Computed values

Calculations on trigonal NaInNpBr6 [P-31c] with r2SCAN+rVV10 (remark: has imaginary modes) yield a most imaginary phonon frequency of -9 cm^-1, a max. phonon frequency of 205 cm^-1 and a highest zone-center longitudinal optical phonon frequency of 205 cm^-1. With r2SCAN + spin-orbit coupling, we obtain for electrons in orthorhombic Ba2YInS5 [Cmc21] a Seebeck coefficient at 900 K and a carrier concentration of 1e+18 cm⁻³ of -542 μV K⁻¹, a Seebeck coefficient at 900 K and a carrier concentration of 1e+19 cm⁻³ of -347 μV K⁻¹ and a Seebeck coefficient at 900 K and a carrier concentration of 1e+20 cm⁻³ of -176 μV K⁻¹. Calculations on the Ge 3d core level of MnP-type platinum monogermanide (reference: germanium, in space group 227) with DFT (r2SCAN) yield a Fermi-level-referenced binding energy (BE) of 29.62 eV, a BE shift of 0.26 eV, a core-level shift excluding final-state screening of 0.63 eV and a relaxation contribution to the binding energy shift of -0.37 eV. Calculations on trigonal ZrRuI6 [P31m] (at a temperature of 600 K) with r2SCAN+rVV10 yield a median speed of heat-carrying phonons along the lowest-κ direction of 0.83 km/s and a median lifetime of the phonons responsible for heat conduction along the hardest heat-flow direction of 8.7 ps. With r2SCAN + spin-orbit coupling, we obtain for monoclinic Ag2ZnSiO4 [Pc] (remark: The undoped crystal's own electrons and holes change the coefficient by 10 μV/K or more up to 10¹⁹ per cm³ at 900 K, and the second set's often at heavier doping and lower temperature too. Those values, of which some even have their sign reversed, hang on the gap, and on giving electrons and holes the same relaxation time. r2SCAN usually makes a gap too narrow. HSE06 gives these bands a gap of 2.18 eV; The holes are so heavy that they may hop rather than move in bands, which the calculation assumes) an undoped thermopower at 600 K with ∇T along the direction of best electrical conduction of -690 μV K⁻¹, an undoped thermopower at 900 K with ∇T along the direction of best electrical conduction of -480 μV K⁻¹, a zero-doping Seebeck coefficient at 600 K in the second most conductive principal direction of -758 μV K⁻¹, a zero-doping Seebeck coefficient at 900 K in the second most conductive principal direction of -512 μV K⁻¹, an intrinsic S at T = 600 K along the principal axis with the smallest σ of -776 μV K⁻¹ and an intrinsic S at T = 900 K along the principal axis with the smallest σ of -526 μV K⁻¹. Calculations on NaZnP [P4/nmm] (at 300 K) with DFT (r2SCAN) yield a phonon thermal conductivity of 3.1 W/(m·K), an isotopically pure lattice thermal conductivity of 3.2 W/(m·K), a lattice thermal conductivity κL for 100 nm grains of 2.4 W/(m·K), a thermal diffusivity α (lattice only) of 1.5 mm²/s, a constant-volume volumetric heat capacity ρc_v of 2.08 MJ/(m³ K) and an anharmonic phonon linewidth as a percentage of phonon frequency (weighted by heat capacity) of 3.2. Calculations on hexagonal Sr3Ta6Si4O26 [P-62m] (at a temperature of 300 K) with DFT (r2SCAN) yield a frequency below which phonons contribute 50% of κL of 131 cm^-1 and a frequency below which phonons contribute 90% of κL of 657 cm^-1. Calculations on YRu2Al2B [P4/mmm] with DFT (r2SCAN) yield a ρa(300 K) of 29 μΩ·cm and a ρc(300 K) of 23 μΩ·cm.